When a tellurium vacancy in ordered CuAlTe1.5S0.5 (space group #5) (under growth conditions most conducive to the defect, on the 2a site at (0, 0.73, 0)) is calculated with r2SCAN+rVV10 with HSE06 band edges (remark: further charges may be stable), the charge-state +2 formation energy (EF at the VB maximum) is 1.83 eV, the charge-state +1 formation energy (EF at the VB maximum) is 2.95 eV, the charge-state 0 formation energy (EF at the VB maximum) is 2.79 eV, the charge-state -1 formation energy (EF at the VB maximum) is 3.94 eV, the charge-state -2 formation energy (EF at the VB maximum) is 5.58 eV and the charge-state -3 formation energy (EF at the VB maximum) is 8.05 eV.

When an indium-on-cadmium substitution in ordered CdTe0.25Se0.25S0.5 (space group #121) (in the growth limit that most favours this defect) is calculated with r2SCAN+rVV10 with HSE06 band edges, the charge-state +1 formation energy (EF at the VB maximum) is -1.17 eV, the charge-state 0 formation energy (EF at the VB maximum) is 0.41 eV and the charge-state -1 formation energy (EF at the VB maximum) is 2.66 eV.

When a carbon-on-germanium substitution in ordered Ge0.4375Si0.5625 (space group #6) (1b (0.38 0.5 1.0), allowed μi giving the lowest defect E_form) is calculated with r2SCAN with HSE06 band edges, the charge-state 0 formation energy (EF at the VB maximum) is 2.40 eV.

When a lanthanum-on-calcium substitution in cotunnite-type CaF2 (in the growth limit that most favours this defect) is calculated with r2SCAN with HSE06 band edges (remark: further charges may be stable), the charge-state +1 formation energy (EF at the VB maximum) is -7.07 eV.

When a copper-on-carbon substitution in zinc blende SiC (in the growth limit that most favours this defect) is calculated with r2SCAN with HSE06 band edges (remark: further charges may be stable), the charge-state +3 formation energy (EF at the VB maximum) is 1.77 eV, the charge-state +2 formation energy (EF at the VB maximum) is 2.80 eV, the charge-state 0 formation energy (EF at the VB maximum) is 6.08 eV and the charge-state -1 formation energy (EF at the VB maximum) is 8.73 eV.

When a native hafnium interstitial in HfS2 (space group #194) (in the growth limit that most favours this defect) is calculated with r2SCAN+rVV10 with HSE06 band edges (remark: further charges may be stable), the charge-state +4 formation energy (EF at the VB maximum) is -6.71 eV.

When Cl vacancy in Ca(OH)Cl (space group P63mc) (in the growth that favours it most) is calculated with r2SCAN with HSE06 band edges (remark: further charges may be stable), the charge-state +1 formation energy (EF at the VB maximum) is -2.49 eV, the charge-state 0 formation energy (EF at the VB maximum) is 2.67 eV and the charge-state -1 formation energy (EF at the VB maximum) is 8.84 eV.

When a magnesium-on-lithium substitution in rock salt LiH (in the growth limit that most favours this defect) is calculated with r2SCAN with HSE06 band edges (remark: further charges may be stable), the charge-state +1 formation energy (EF at the VB maximum) is -2.24 eV and the charge-state 0 formation energy (EF at the VB maximum) is 1.71 eV.